Computed values

With DFT (PBEsol), we obtain for Ba4Nb25O40 (P2/m, #10) (wavelength: 633, thickness: 10) a CIE 1976 colour parameter b* of 8, a CIE 1976 a,b chroma of 9, a flat-surface solar absorptance of 63 %, a daylight transmittance at a film thickness of 10 nm of 38 %, a photon-energy span of the hyperbolic band of 0.00 eV and a ΔR between polarizations at 633 nm of 16 points. Calculations on Ca2VO3 (P-3m1, #164) with Boltzmann equation in the hybrid HSE06 (remark: without scattering by spins) yield an anisotropy factor κ_lat(max)/κ_lat(min) at room temperature from the BTE with the HSE06 hybrid functional of 1.11, a κ_L along the lowest-κ direction at room temperature (HSE06, BTE) of 21.83 W m-1 K-1 and an average lattice thermal conductivity at room temperature (HSE06) of 23.46 W m-1 K-1.